Simulation summary

HISS+SOC gives CuCNSe (R3m, No. 160) a calculated VBM–CBM gap of 3.48 eV.
HSE06 hybrid DFT predicts that Mg₅Rh₆Cu (C2/m, No. 12) has a density of states within about 0.4 eV of the Fermi energy of 0.481 states/eV per atom.
SOGGA predicts that a neutral H interstitial in SnN2 (Pa-3) (24-atom cell, Sn-rich) (remark: doubtful: it includes the strain energy of another functional's geometry) has a defect formation enthalpy ΔHf of 2.34 eV.
HSE06 hybrid DFT predicts that the (0001) surface of Ni₂Se₃ (R3̄c, No. 167) (5.2 Å thick film) (remark: doubtful: it includes the strain energy of another functional's geometry) has an E_surf of 0.20 J/m2.
N12-SX gives La₂Fe₄AsPN₂ (Amm2, No. 38) a magnetization M of 1.26 μB per atom.
r2SCAN+SOC predicts that PdAuNiSn₂ (P3m1, No. 156) has a density of states within about 0.4 eV of the Fermi energy of 0.354 states/eV per atom.
r2SCAN+rVV10 predicts that Ti₂CrN₃ (C2/m, No. 12) (remark: doubtful: it includes the strain energy of another functional's geometry) has a formation energy of -1.63 eV per atom.
r2SCAN+SOC predicts that Zr₄Bi₃ (I4̄3d, No. 220) has a density of states within about 0.4 eV of the Fermi energy of 0.741 states/eV per atom.
DFT-LDA predicts that Ag2CdGeSe3Te (Amm2) has a density of states within about 0.4 eV of the Fermi energy of 0.302 states/eV per atom.
GGA-PBEsol predicts that Ni substituting for Pt (Ni_Pt) (site 1 of 4) in V₂Pt₉Ag (P4/mmm, No. 123) (1 out of 18) (remark: doubtful) has a total spin magnetic moment of the cell of 1.098 Bohr magnetons.
r2SCAN meta-GGA predicts that the (1 0 0) surface of Cu₈Si (I4/mmm, No. 139) (11.3 Å thick film) has a mean NN distance of 2.454 Å, a z_max − z_min of the slab's atomic positions of 9.842 Å and a shortest interatomic contact of 2.420 Å.
GGA-PBEsol gives the (1 0 0) surface of Sc₅GeTe₄ (I4/m, No. 87) (4.6 Å thick film) a density of states within about 0.2 eV of the Fermi energy of 0.815 states/eV per atom.
HSE06 hybrid DFT predicts that CaYSe₂F (P4/nmm, No. 129) has a calculated VBM–CBM gap of 0.52 eV.
GAM predicts that the (1 0 1) surface of Ca₃MgAg₂ (P4/mmm, No. 123) (10.4 Å thick film) (remark: doubtful: it includes the strain energy of another functional's geometry) has an E_surf of 0.80 J/m2.
HSE06@PBE gives the neutral Se vacancy (V_Se) (site 5 of 5) in W₃MoS₃Se₅ (P3m1, No. 156) (36-site supercell) a calculated maximum gap around the Fermi energy of 0.838 eV and a calculated ε(lowest unoccupied) − ε(highest occupied) of 0.838 eV.
HSE12s gives the (0 1 0) surface of Pd₃CuGa₂ (Ibam, No. 72) (13.1 Å thick film) (remark: doubtful: it includes the strain energy of another functional's geometry) an E_surf of 1.08 J/m2.